compound, symmetry, method, result
PdPtGa, No. 62, DFT-r2SCAN, EFG V_zz (Pd) -3.56 ×10²¹ V/m²; EFG asymmetry parameter η at the Pd site 0.60; abs(C_Q) for Pd 56.9 MHz; frequency of the uppermost Pd NQR line 16.1 MHz; EFG V_zz (Ga) 5.80 ×10²¹ V/m²; EFG asymmetry parameter η at the Ga site 0.38
Ca2AgGa3, No. 8, DFT-r2SCAN, EFG V_zz (Ag) 7.05 ×10²¹ V/m²; EFG asymmetry parameter η at the Ag site 0.39